* (112)-oriented KNaPrNbO$_{5}$ surface (P4/nmm, #129): DFT-r2SCAN surface energy 0.72 J/m2
* (10$\bar{1}$1)-oriented Ti$_{11}$IrB$_{24}$ surface (R$\bar{3}$m, #166): DFT-r2SCAN surface energy 2.76 J/m2
* (103)-oriented CdGa$_{2}$SiN$_{4}$ surface (I$\bar{4}$2m, #121): DFT-r2SCAN surface energy 2.30 J/m2
* Cu13Ge2 (P-1), (001) surface: DFT-r2SCAN surface energy 1.23 J/m2
* Zr4CuGe (P4/mcc), (101) surface: DFT-r2SCAN surface energy 1.79 J/m2
* (031)-oriented Pd$_{5}$Al$_{2}$Si surface (Pbam, #55): DFT-r2SCAN surface energy 1.56 J/m2
* (20$\bar{1}$)-oriented Ba$_{2}$(O$_{2}$)F$_{2}$ surface (C2/m, #12): DFT-r2SCAN surface energy 0.36 J/m2
* La5Ge2C2 (Pnma), (120) surface: r2SCAN+rVV10 (remark: perhaps lowered by a distortion) surface energy 0.99 J/m2
* (201)-oriented Ni$_{5}$IrGa$_{2}$ surface (Pbam, #55): DFT-r2SCAN surface energy 1.75 J/m2
* (001)-oriented RuW$_{7}$S$_{16}$ surface (Cm, #8): r2SCAN+rVV10 surface energy 0.19 J/m2
* Ag2NiF4 (Pbam), (010) surface: DFT-r2SCAN surface energy 0.45 J/m2
* (310)-oriented A15 tungsten surface: DFT-r2SCAN surface energy 3.73 J/m2; vs observed: W (Im-3m): mean surface energy 2.9 J/m²
* Fe3Pt4Ga (P4/mmm), (100) surface: DFT-r2SCAN surface energy 1.99 J/m2
* (01$\bar{1}$2)-oriented Cu$_{2}$Zn surface (P$\bar{3}$m1, #164): r2SCAN+rVV10 surface energy 1.68 J/m2
* (100)-oriented Zn$_{2}$SiSe$_{4}$ surface (I$\bar{4}$, #82): DFT-r2SCAN surface energy 0.44 J/m2
* (211)-oriented L12 NbZn$_{3}$ surface: DFT-PBEsol surface energy 2.25 J/m2